Simulation summary

| crystal | space group | system | functional | result |
|---|---|---|---|---|
| PbSr₃S₄ (lead strontium sulfide) | P4/mmm, No. 123 | fixed BaSr₃S₄ cell | HSE06 | theoretical lowest direct bandgap 2.088 eV |
| Ga₄InSb₅ (gallium indium antimonide) | Imm2, No. 44 | - | r2SCAN0 | theoretical bandgap 1.49 eV |
| InScGaY₂N₅ | Cm, No. 8 | - | AK13 | theoretical bandgap 2.59 eV |
| BeZnGe₂As₄ | I-42m, No. 121 | - | PET-OMat-S (machine-learned potential) | B0 63 GPa |